Calculated properties

Ca₂Sc₃Pt₄ (P2₁/c, no. 14); DFT-r2SCAN; N(E_F) with SOC: 0.56 per eV per atom; cohesive energy E_c including the spin-orbit interaction: 5.21 eV/atom
BaTa₂As₂ (I4/mmm, no. 139); DFT-r2SCAN; N(E_F) with SOC: 0.43 per eV per atom